Simulation summary

PBE0-D3(BJ)//ωB97X-D3(BJ) predicts that the gas-phase dissociation Ir(Me-amd) → Ir + Me-amd (Me-amd: N,N'-dimethylacetamidinato) (remark: not checked against measurements; includes a large, rough spin-orbit shift) has a D_0 of 2.92 eV.

LDA predicts that the polar Pca2₁ phase of HfO2 with 12.5 cat.% Ce (stress-free, one quasi-random Hf28Ce4O64 cell, single domain, axis 1 the long one and 3 along the polarization as counted from fluorite) (remark: not checked against measurements) has an elastic modulus C11 of 396 GPa, an elastic modulus C22 of 401 GPa, an elastic modulus C33 of 391 GPa, an elastic modulus C23 of 147 GPa, an elastic modulus C13 of 140 GPa and an elastic modulus C12 of 167 GPa.

PBE0-D3(BJ)/SMD//B3LYP-D4 predicts that the wet-etch step in which aqueous F⁻ breaks the Si-C bond of the SiCN cluster model Si(NH2)3-CH2SiH3 (3 further explicit waters, etchant at 1 mol/L, associative path) (remark: this method missed its lab check) has a relative Gibbs energy of the pre-reactive complex (25 °C, separated reactants as zero) of 23.0 kJ mol⁻¹, a Gibbs energy of activation Δ‡G for TS1 measured from the isolated reactants (formation of the Si-F bond, 25 °C) of 73.2 kJ mol⁻¹, a ΔG(INT) vs. separated reactants (adduct, 25 °C) of 57.7 kJ mol⁻¹, a Gibbs free energy of TS2 (Si–C bond cleavage with H transfer) relative to the separated reactants at 25 °C of 146.7 kJ mol⁻¹ and a ΔG of the product complex vs. separated reactants (25 °C) of -34.0 kJ mol⁻¹.

ωB97M-V/SMD//B3LYP-D4 gives the aqueous oxidation of the Ge-Si bond of Ge(OSiH3)2(SiH3)-SiH3 (a cluster model of SiGe under its native oxide) by HO2⁻ (3 further explicit waters, etchant at 1 mol/L, multistep oxidation) (remark: this method missed its lab check; no saddle was found, so a constrained structure stands in for it) a second-step (Ge–Si bond scission) transition-state electronic energy relative to the reactants at infinite separation of -73.6 kJ mol⁻¹.

r²SCAN predicts that an O atom (bonded to 1 In and 2 Ga; 3.63 Å from the defect) at interstitial H (charge -1; as H on metal; nearest metals Ga at 1.6 Å, Zn at 2.0 Å, Ga at 2.7 Å, Ga at 2.8 Å and Zn at 3.0 Å) in non-crystalline InGaZnO4 formed by cooling at 3 kelvin per picosecond (remark: not checked against measurements; a learned potential made the glass; usually not the lowest form at this charge; without the cell's charged background, about 0.2 eV higher per unit of positive charge; with the core hole its sign may differ) has an O 1s binding energy shift in the initial-state approximation, relative to the O mean in the pristine film of -0.25 eV and an initial-state contribution to the O 1s binding energy shift, referenced to the same atom with no defect present of -0.17 eV.

r2SCAN + transition-state theory with r2SCAN vibrations predicts that HfSi [Pnma] (0.2 at.% excess Hf) (remark: this method missed its lab check on diffusion in compounds; a lower path may exist) has a local Arrhenius slope at 300 °C, as an activation energy, of the net-transport (not tracer) diffusivity of Si in the a direction of 3.56 eV, a log10 of the mass-transport (non-tracer) diffusion coefficient of Si along the a axis in cm²/s at 100 °C of -50.8, a log10 of the mass-transport (non-tracer) diffusion coefficient of Si along the a axis in cm²/s at 300 °C of -34.0, a log10 of the mass-transport (non-tracer) diffusion coefficient of Si along the a axis in cm²/s at 400 °C of -29.3, a D_0 of Si along the a axis for net transport (not tracer diffusion) of 0.002 cm²/s and a V_a of D_Si parallel to the a-axis (net-transport diffusivity, not tracer) of 0.68 atomic volumes.

rev-vdW-DF2//r2SCAN+rVV10 predicts that the reaction Hf(CH3)3* + F* + Al(CH3)3(g) → Hf(CH3)4* + AlF(CH3)2(g) at a top Hf atom (originally bonded to 6 F) on amorphous-phase HfOF2 (1.39 nm² cell) (remark: not checked against measurements; one site of one small amorphous model) has a reaction energy of ligand uptake of 0.48 eV.

r2SCAN+rVV10 gives monoclinic Hf0.5Zr0.5O2, space group P21/c, with Ce substituted on 12.5% of the cation sublattice (clamped to the polar phase's (001) plane at -2% biaxial strain, in its own lowest orientation, one quasi-random Hf14Zr14Ce4O64 cell) (remark: not checked against measurements; the monoclinic phase is strongly distorted) an orientationally averaged static dielectric constant, clamped cell of 21.0, a static ε_zz at fixed strain, z along the film normal, the long axis along z and the twofold axis normal to z of 18.6, an average high-frequency dielectric constant ε_∞ of 4.98, an ε_min^S (static, smallest principal value) of 18.3, a middle eigenvalue of the static dielectric tensor at fixed strain of 19.7 and a largest principal low-frequency dielectric constant, clamped (fixed strain) of 24.9.